Calculations on a EuGe2-type BaSi2(11-20) slab (10.1 Å thick film) with HSE06 hybrid DFT yield a work function Φ of 3.0 eV.
Calculations on neutral C on the Ge site (CGe) (site 2 of 5) in monoclinic C3Ge5Si5Sn3 [Pm] (32-atom simulation cell) with HSE06 hybrid DFT yield a D(E) averaged from about 0.4 eV below to about 0.4 eV above E_F of 0.069 states/eV per atom.
With rev-vdW-DF2, we obtain for triclinic ordered Zr0.5Ti0.5TaSnTe6 [P1] a D(E) averaged from about 0.4 eV below to about 0.4 eV above E_F of 0.483 states/eV per atom.
With HSE06 hybrid DFT, we obtain for Ir substituting for Co in Ba2CoZnN [P4/mmm] (1 in 6) a ΔE_sub of -1.6 eV.
Calculations on a neutral F interstitial (F_i) in monoclinic ordered K0.4Li0.6Br [C2/m] (30-atom simulation cell) with vdW-DF yield a calculated largest gap near E_F of 4.181 eV and a calculated HOMO-LUMO energy gap ΔE_HL of 0.489 eV.
With HSE06@PBE, we obtain for rhombohedral Ag3O3P [R3c] a calculated band gap E_g of 1.9 eV.
With r2SCAN meta-GGA, we obtain for monoclinic Ag3Au2Zn6 [C2/m] a cell parameter a of 12.71 Å, a b-axis length of 2.827 Å, a cell length c of 10.24 Å, a density of 10.16 g cm⁻³, a mean NN distance of 2.626 Å and a lattice angle β of the conventional cell of 99.63 deg.
With HSE06 hybrid DFT, we obtain for orthorhombic Co5FeZr6 [Cmmm] (remark: doubtful: it includes the strain energy of another functional's geometry) a formation energy from the elements of -0.4 eV atom⁻¹.